Simulation summary

Formula & Space group & System & Functional & Spread in axial thermal expansivity (largest minus smallest) from 300 to 1600 K, by molecular dynamics with a foundation-model potential [×10⁻⁶ K⁻¹] \\
\hline
tetragonal Al8CoHf2 & P4/mmm & temperature: 1600 & PET-MAD & 3.0 \\